Fe5Pt4Ni in Pmmm, (110) surface, 6.5 Å film; r²SCAN (remark: doubtful: it includes the strain energy of another functional's geometry); surface energy σ 1.92 J m⁻²
orthorhombic PtAu4Ag in Cmc21, (110) surface, film thickness 8.4 Å; EAM (force field); surface energy σ 1.26 J m⁻²
monoclinic SrLaGa2 in P21/m, (010) surface, film thickness 10.8 Å; MACE-MPA-0 (machine-learned potential); surface energy σ 0.70 J m⁻²
MnNi3 in R-3m, (0001) surface, 16.2 Å film; GGA-PBEsol; surface energy σ 2.39 J m⁻²